Calculated properties

HSE06 hybrid DFT run on K3V3O8 (space group P-3m1, trigonal) finished: computed band-gap energy = 2.8 eV
r2SCAN meta-GGA run on La2Si3O9 (space group P63/m) finished: density ρ = 4.15 g/cm³, ΔE vs. competing phases = 43 meV per atom, cohesive energy = 6.73 eV/atom